| compound | space group | functional | photon energy at which absorption reaches 1 per μm [eV] |
|---|---|---|---|
| BeHg3S4 | I-42m, #121 | r2SCAN with independent particles and HSE06's gap, where absorption reaches 1 per μm | 1.42 |
| Cs2LiNbTe4 | Fddd | r2SCAN+rVV10 with independent particles and HSE06's gap, where absorption reaches 1 per μm | 1.96 |